Calculated properties

Calculations on the TaB2(10-11)/Sr2NI(10-14) interface, fit 2 with r2SCAN+rVV10 (remark: this method failed a lab check: work of separation) yield an interface separation energy of 0.974 J m⁻². Calculations on RuS2(100) covered by MgSe(100) with r2SCAN+rVV10 with HSE06 band edges yield a ΔEv (MgSe relative to RuS2) of -0.254 eV and a ΔEc (MgSe relative to RuS2) of 0.534 eV. With r2SCAN+rVV10, we obtain for the ScAl3(111)/CaMg2As2(0001) interface a minimum distance across the interface d_min of 2.73 Å and a dipole-induced potential shift at the interface of 1.24 eV. With r2SCAN, we obtain for trigonal Ba1 Ca2 O3 (space group P-3m1) a work of adhesion Wad on Ag(111) (r2SCAN) of 0.38 J m⁻², an interface energy γ_int with the (111) face of silver from r²SCAN of 1.02 J m⁻² and a wetting ratio Wad/2γ with Ag(111) (r²SCAN) of 0.21. Calculations on BiOBr(001) covered by cubic GeTe(100) with r2SCAN+rVV10 with HSE06 band edges yield a ΔEv (GeTe relative to BiOBr) of 3.30 eV and a ΔEc (GeTe relative to BiOBr) of 0.786 eV. Calculations on the Fe(110)/Mg(0001) interface with r2SCAN+rVV10 yield an interface separation energy of 2.68 J m⁻², a minimum distance across the interface d_min of 2.57 Å and a work function difference (Fe minus Mg) of 1.16 eV. Calculations on Nb(110) on BaMgF4(010) with r2SCAN+rVV10 with HSE06 band edges (remark: this method failed a lab check: a barrier's change between two metals on one substrate) yield an n-type Schottky barrier of 2.09 eV and a p-type Schottky barrier of 7.37 eV. Calculations on ZnSe/Hg0.0625Zn0.9375Se on GaAs(001) with HSE06 with spin–orbit coupling yield a ΔEc (Hg0.0625Zn0.9375Se relative to ZnSe) of -0.170 eV, a ΔEv (ZnSe relative to Hg0.0625Zn0.9375Se) of -0.0750 eV, a theoretical band gap of ZnSe of 2.32 eV and a theoretical band gap of Hg0.0625Zn0.9375Se of 2.07 eV. With r2SCAN+rVV10, we obtain for the Cr(110)/cubic La2O3(110) interface a minimum distance across the interface d_min of 1.99 Å and a dipole-induced potential shift at the interface of 3.49 eV. Calculations on rock salt ScC with r2SCAN yield a volume per atom of 12.8 Å3/atom. With HSE06, we obtain for cubic Be3 Te4 Zn1 (space group P-43m) a theoretical smallest direct band-gap energy Eg,dir of 2.71 eV. With r2SCAN+rVV10, we obtain for the NdS(100)/SmSF(001) interface (remark: this method failed a lab check: work of separation) an interface separation energy of 0.966 J m⁻². Calculations on the NiTe2(0001)/rhombohedral InSe(0001) interface with r2SCAN+rVV10 yield a minimum distance across the interface d_min of 3.72 Å and a dipole-induced potential shift at the interface of 0.0591 eV. With r2SCAN, we obtain for rutile NbO2 a ρ_calc of 5.87 g/cm3, an E_compound − E_competing phases of 51 meV per atom, an atomisation energy per atom of 6.78 eV/atom and a density of states at the Fermi energy of 0.48 per eV per atom. Measurements on it find a density of 5.9 g/cm³ (rutile type). Measurements on NbO2 (tetragonal, I41/a) find a cohesive energy of 6.9272 eV per atom (0 K). With r2SCAN+rVV10 with HSE06 band edges, we obtain for Cu2ZnSiTe4(110) covered by BaSiO3(001) a ΔEv (BaSiO3 relative to Cu2ZnSiTe4) of -2.47 eV and a ΔEc (BaSiO3 relative to Cu2ZnSiTe4) of 3.11 eV. Calculations on ScFeGe (space group P-62m) with r2SCAN yield a minimum matching area on MgO(001) within 2% lattice mismatch of 177 Å² and an epitaxial strain on MgO(001) (best simple match) of 8.7 %. With r2SCAN, we obtain for cubic B3 Ca4 N6 Na1 (space group Im-3m) a shear elastic modulus of 51 GPa and a tensile modulus of 130 GPa. With r2SCAN+rVV10 with HSE06 band edges, we obtain for Ni3Si(100) on CdAs2O6(10-12) (remark: this method failed a lab check: a barrier's change between two metals on one substrate) an n-type Schottky barrier of 0.536 eV and a p-type Schottky barrier of 3.68 eV. With r2SCAN+rVV10 with HSE06 band edges, we obtain for P-3m1 CaCd2As2(10-11) on Fm-3m PbS(100) a ΔEv (CaCd2As2 relative to PbS) of 0.447 eV and a ΔEc (CaCd2As2 relative to PbS) of 0.909 eV. With r2SCAN, we obtain for PdSi on a Cd2SeTe(110) substrate an interfacial energy per unit area (γ_int) of 0.598 J m⁻². With r2SCAN+rVV10 with HSE06 band edges, we obtain for Th2N2Te(103) covered by Sr2PdO3(001) a ΔEv (Sr2PdO3 relative to Th2N2Te) of -1.57 eV and a ΔEc (Sr2PdO3 relative to Th2N2Te) of -1.58 eV. With HSE06 with spin–orbit coupling, we obtain for the GaSb0.3125As0.6875–Al0.6875Ga0.3125As0.6875Sb0.3125 heterointerface, strained to GaAs (001) a ΔEc (Al0.6875Ga0.3125As0.6875Sb0.3125 relative to GaSb0.3125As0.6875) of 0.0806 eV, a ΔEv (GaSb0.3125As0.6875 relative to Al0.6875Ga0.3125As0.6875Sb0.3125) of 0.363 eV, a theoretical band gap of GaSb0.3125As0.6875 of 0.909 eV and a theoretical band gap of Al0.6875Ga0.3125As0.6875Sb0.3125 of 1.35 eV. Calculations on Pm-3m ScPd3(110) on F-43m ZnSe(110) with r2SCAN+rVV10 with HSE06 band edges (remark: this method failed a lab check: a barrier's change between two metals on one substrate) yield an n-type Schottky barrier of 1.23 eV and a p-type Schottky barrier of 1.11 eV. Calculations on Ru3Hf on top of a-HfO2 with r2SCAN with HSE06 band edges (remark: a learned potential made the glass; doubtful) yield a p-type Schottky barrier of 3.79 eV.